formula; system; method; remark; intrinsic coercive field from the maximum slope of the switching path, forward [MV/cm]; theoretical intrinsic coercivity from the steepest slope of the polarization-reversal path, backward [MV/cm]
Pca2₁ ZrO2 with 6.25% Ce on the cation sites; (001) layer under equibiaxial strain of +2%, one Zr30Ce2O64 special quasi-random cell, domain-wall-free switching through Pbcm with oxygen displaced across the cation layers; r2SCAN; "the same calculation in r2SCAN+rVV10 missed its lab check; real films switch at far lower fields"; 14.3; 14.3
polar orthorhombic (Pca21) HfO2 with N on 1.56% of the anion sites and H on 1.56% of the anion sites; stress-free, Hf32O62NH cell, uniform polarization reversal with the polar and spacer layers swapping roles; PBEsol; "the same calculation in r2SCAN+rVV10 missed its lab check; another path to the same state is lower; real films switch at far lower fields"; 17.6; 15.2
polar orthorhombic (Pca21) HfO2 with Gd on 12.5% of the cation sites and compensating vacancies on 3.12% of the O sites; (001) layer under equibiaxial strain of -2%, one Hf28Gd4O62 special quasi-random cell, domain-wall-free switching with interchange of spacer and polar sublayers; r2SCAN+rVV10; "this method missed its lab check; includes an atom's hop to another site; real films switch at far lower fields"; 11.1; 2.9
polar orthorhombic (Pca21) Hf0.5Zr0.5O2 with Ba on 3.12% of the cation sites and compensating vacancies on 1.56% of the O sites; (001) film at -1% biaxial strain, one quasi-random Zr16Hf15BaO63 cell, uniform polarization reversal with oxygen crossing the cation planes, through Pbcm; r2SCAN; "the same calculation in r2SCAN+rVV10 missed its lab check; real films switch at far lower fields"; 17.6; 19.2